With a mean-field microkinetic model on optB88-vdW//rev-vdW-DF2 (worse than guessing on published processes), we obtain for thermal atomic layer deposition of Rh on Rh(111) from RhH(PF<sub>3</sub>)<sub>4</sub> and (CH<sub>3</sub>)<sub>3</sub>CNH<sub>2</sub>, with RhH(PF<sub>3</sub>)<sub>4</sub> dosed first (doses: 10 Pa for 2 s then 100 Pa for 10 s, with 5 s purges) (remark: this model missed its lab check; no growth of Rh, with solid C favoured; that may be false, as this functional puts deposition too far uphill; the precursor alone deposits more if its residues can form a compound) a net Rh growth per cycle at 200 °C of 0.0067 atoms/nm² and a net Rh growth per cycle at 400 °C of 0.017 atoms/nm².